The removal of one surface atom as SiCl(g) on silicon (100)-(2×1) whose dimers each hold one OH and one hydrogen, all OH on the same side of the row, after 3.4 OH per nm² are replaced by chlorine (surface unit cell of 1.18 nm²) was studied in RPBE//r2SCAN+rVV10 (remark: not checked against measurements; an upper bound), where its ΔE_rem (minimum over sites found, any ligands supplied by the surface) equals 5.23 eV.